Calculated properties

Sc3SiN2(10-10) slab (P6_3/mmc); r2SCAN; work function Φ: 2.9 eV
Sc6Ni2Pd intermetallic (Immm), (111) surface plane, NSP calculation; r2SCAN; work function Φ: 3.6 eV
Fe3Rh (P4/mmm), (114) surface; r2SCAN; work function Φ: 4.2 eV
Nd2MnGa6 intermetallic (Fm-3m), (111) surface plane; r2SCAN; work function Φ: 4.3 eV
Y3Os intermetallic (Pnma), (010) surface plane; r2SCAN; work function Φ: 2.7 eV
Cu2ZrSn (P63/mmc), (10-11) surface; r2SCAN; work function Φ: 4.1 eV
L10 CoNi(100) slab; r2SCAN; work function Φ: 4.5 eV
bismuth indium oxide Bi5In2O12 (C2/m), (11-1) surface plane; r²SCAN+rVV10; work function Φ: 5.1 eV
nickel niobium sulfide NiNb4S8 (P6_3/mmc), (0001) surface plane; r²SCAN+rVV10; work function Φ: 5.2 eV
C40 TaSi2(11-21) slab (P6_422); r2SCAN; work function Φ: 4.4 eV [experimental value: TaSi2 (P6222): work function 4.71 eV (298 K)]
FePd4Pt5 intermetallic (Cmmm), (131) surface plane; r2SCAN; work function Φ: 5.1 eV
MnAl5 intermetallic (R-3c), (11-26) surface plane; r2SCAN; work function Φ: 4.2 eV
FeGe (C2/m), (31-1) surface; r2SCAN; work function Φ: 4.4 eV
Zr5AgBi3 intermetallic (P6_3/mcm), (11-22) surface plane; r2SCAN; work function Φ: 3.8 eV
La2Ni4Zn5 (Fmmm), (131) surface, no spin; r2SCAN; work function Φ: 3.5 eV
PdPt3 (I4/mmm), (111) surface; r2SCAN; work function Φ: 5.3 eV
TaTc intermetallic (Pm-3m), (100) surface plane; r2SCAN; work function Φ: 3.1 eV
Fe3Ni2 intermetallic (P4/mmm), (105) surface plane; r2SCAN; work function Φ: 4.9 eV
Fe8Al intermetallic (I4/mmm), (301) surface plane; r2SCAN; work function Φ: 4.8 eV
rock-salt ScS(100) slab (Fm-3m); LDA; work function Φ: 3.2 eV
Mn2Rh (Cmcm), (151) surface; r2SCAN; work function Φ: 4.3 eV
Pt6Si5 (P21/m), (001) surface; r2SCAN; work function Φ: 5.1 eV
ScTaN2 (P63/mmc), (10-11) surface; r2SCAN; work function Φ: 3.5 eV
iron germanide Fe2Ge (P-3m1), (0001) surface plane; r2SCAN; work function Φ: 4.2 eV